compound, space group, method, modulus of elasticity in shear [GPa], elastic modulus (E) [GPa], measured
Cu2MgTe2, P-3m1, r2SCAN meta-GGA, 24, 63, -
Mn13Ge2I24, P-1, r2SCAN+U+rVV10, 9, 23, -
KRh5P3, P4/nmm, r2SCAN meta-GGA, 27, 69, -
Gd3Ga5O12, Ia-3d, r2SCAN meta-GGA, 86, 223, "shear modulus 88.3 GPa (garnet, 298 K, Hill average of single-crystal stiffnesses), Young's modulus 225 GPa (garnet, single crystal, average from measured elastic constants, Brillouin scattering)"
LiHoTe2, I4_1/amd, r2SCAN meta-GGA, 26, 65, -
La3Ge2, R-3, DFT (PBEsol), 22, 57, -
Na2SrGeSb2(PO4)6, R3, r2SCAN meta-GGA, 39, 101, -
Ni3MnO6, R3, r2SCAN+U, 108, 276, -